Calculations on a (110)-oriented AlRh2Mg surface [#123] (6.4 Å film) with r2SCAN+SOC (remark: doubtful) yield a density of states within about 0.2 eV of the Fermi energy of 0.563 states/eV per atom.

Calculations on the (11-20) surface of Ir3Co [P-6m2] (8.1 Å film) with DFT-HSE06 yield a density of states within about 0.2 eV of the Fermi energy of 0.652 states/eV per atom, a spin polarization near the Fermi level of -0.51 % and a maximum local spin moment of 2.324 μ_B.

Calculations on a (110)-oriented InMoHf2 surface [#123] (9.7 Å film) with MGGAC yield a density of states within about 0.2 eV of the Fermi energy of 0.924 states/eV per atom.

Calculations on a 2D slab of MnGeS4 [#12] (2 layers) with DFT (LDA) yield a density of states within about 0.2 eV of the Fermi energy of 0.332 states/eV per atom, a spin polarization near the Fermi level of 15.15 % and a maximum local spin moment of 2.607 μ_B.

With vdW-DF3-opt1, we obtain for Al2CoSi2 [#12] a density of states within about 0.2 eV of the Fermi energy of 0.290 states/eV per atom.

Calculations on a (11-20)-oriented ordered SrMg0.5Zn0.5 surface [#160] (9.5 Å film) with DFT-PBEsol yield a density of states within about 0.2 eV of the Fermi energy of 1.088 states/eV per atom.

With vdW-DF2, we obtain for the (11-20) surface of Sr2Ag6Sn [P-3m1] (11.9 Å film) a density of states within about 0.2 eV of the Fermi energy of 0.407 states/eV per atom.

Calculations on the (100) surface of Zr3Ga3Al [C2/m] (9.7 Å film) with r2SCAN+D3(BJ)-ATM yield a density of states within about 0.2 eV of the Fermi energy of 0.423 states/eV per atom.

With DFT-HSE06, we obtain for Bi2HgSn2 [#2] a density of states within about 0.2 eV of the Fermi energy of 0.413 states/eV per atom.

With rev-vdW-DF2, we obtain for a (001)-oriented Ir6Hf5Mg surface [#71] (19.6 Å film) a density of states within about 0.2 eV of the Fermi energy of 0.585 states/eV per atom.

Calculations on a 2D slab of Mo3TaS4Se4 [#6] (1 layer) with rev-vdW-DF2 yield a density of states within about 0.2 eV of the Fermi energy of 0.300 states/eV per atom.

With r2SCAN+SOC, we obtain for a (11-20)-oriented AlCuPt surface [#164] (6.4 Å film) (remark: doubtful) a density of states within about 0.2 eV of the Fermi energy of 0.409 states/eV per atom.